Ga4ZnCu (P4/mmm) was studied in G₀W₀@r²SCAN, where its G0W0 quasiparticle lifetime of electrons 2 eV above the Fermi level equals 18.1 fs, its electron λ_inel (2 eV, G₀W₀) equals 23.9 nm, its electron λ_inel (5 eV, G₀W₀) equals 4.5 nm, its inelastic lifetime τ of 2 eV holes in the G0W0 approximation equals 13.3 fs and its inelastic scattering length of holes at 2 eV in the G0W0 approximation equals 11.6 nm. Within G₀W₀@r²SCAN, HgGeTe (P3m1) is found to have a G0W0 quasiparticle lifetime of electrons 2 eV above the Fermi level of 8.2 fs, an electron λ_inel (2 eV, G₀W₀) of 8.0 nm, an electron λ_inel (5 eV, G₀W₀) of 2.2 nm, an inelastic lifetime τ of 2 eV holes in the G0W0 approximation of 10.7 fs and an inelastic scattering length of holes at 2 eV in the G0W0 approximation of 8.0 nm.